First-principles data

compound	space group	functional	remark	heat of formation [eV/atom]
KNbS₃	Amm2, #38	DFT-PBEsol	-	-1.02
Sn₅Ge₂Si₃	R3m, #160	rev-vdW-DF2	-	0.19
Cd₂GeS₄	I-42m, #121	DFT-PBEsol	-	-0.52
K₃AgBr₂	I4/mmm, #139	MS0	-	-1.22
Au2Cu	I4/mcm	DFT (LDA)	-	0.04
LuInOSe₂	P4/nmm, #129	DFT-PBEsol	-	-1.73
BeCd₃S₂Se₂	R3m, #160	r²SCAN+rVV10	doubtful: it includes the strain energy of another functional's geometry	-0.77
YNiCdSi2	I-4m2	DFT-r2SCAN	-	-0.47